Calculated properties

We ran r²SCAN+rVV10 on ZrInCuTe3 [Pnma] and found that its band center ε_4d − EF of occupied Zr states is -3.08 eV, its electron occupation of the 5s subshell per tellurium atom is 1.7, its band center ε_5s − EF of occupied Te states is -11.72 eV, its electron occupation of the 5p subshell per tellurium atom is 4.5 and its band center ε_5p − EF of occupied Te states is -3.28 eV.
We ran r²SCAN+rVV10 on K3ClF2 [Immm] and found that its Vzz at the Cl nucleus is 0.99 ×10²¹ V/m², its quadrupole asymmetry parameter for chlorine is 0.02, its size of the Cl NMR quadrupolar coupling CQ is 1.95 MHz, its max. NQR freq. (Cl) is 0.977 MHz, its Vzz at the F nucleus is 0.27 ×10²¹ V/m² and its quadrupole asymmetry parameter for fluorine is 0.78.
We ran r2SCAN on PdTe [Fm-3m] and found that its plasma frequency ωp is 8.59 eV, its rms band velocity at the Fermi level is 10.4 ×10⁵ m/s and its resistivity–mean free path product (ρλ) is 7.01 ×10⁻¹⁶ Ω m².
When Rh9CrW2 [P4/mmm] is calculated with r2SCAN, the W 5d partial density of states at the Fermi level per eV per W atom is 0.41, the Cr 3d partial density of states at the Fermi level per eV per Cr atom is 1.42 and the Rh 4d partial density of states at the Fermi level per eV per Rh atom is 0.64.
We ran r2SCAN on ZnAu2CuSc4 [R-3m] and found that its mean Bader atomic volume of scandium is 11.4 Å^3, its mean Bader atomic volume of copper is 21.5 Å^3, its mean Bader atomic volume of gold is 30.1 Å^3 and its mean Bader atomic volume of zinc is 21.3 Å^3.
When Cr3Sr5O12Cl [P63] is calculated with HSE06, the computed direct band gap is 2.30 eV.
When GaZn16Zr2 [R3m] is calculated with r2SCAN, the volume is 15 A^3/atom.
When PdCu5S4 [Pmmn] is calculated with r2SCAN, the reflectivity (450 nm) is 22 %, the reflectivity (550 nm) is 20 %, the reflectivity (633 nm) is 34 % and the reflectivity (650 nm) is 37 %.
When ScYAs2 [R-3m] is calculated with r2SCAN, the unscreened free-carrier plasma energy ħω_p is 2.22 eV, the position of the lowest plasmon resonance is 16.62 eV, the opaque-surface solar absorptance α_sol is 60 %, the luminous transmittance T_lum for a 10 nm thin film is 35 %, the energy width ΔE of the hyperbolic window is 0.00 eV and the average interband contribution to Im(ε) in the 800–2500 nm range is 6.8.
When YMg4Cu2 [P42/mnm] is calculated with r2SCAN, the Y 4d partial density of states at the Fermi level per eV per Y atom is 1.46 and the Cu 3d partial density of states at the Fermi level per eV per Cu atom is 0.071.
When Li2Au2GaGe [P-6m2] is calculated with r2SCAN, the computed electronic band gap is 0.0 eV.
We ran r2SCAN on V3Ru4Ga [Pmmm] and found that its Re εr at 633 nm wavelength is 12 and its ε2 at 633 nm is 40.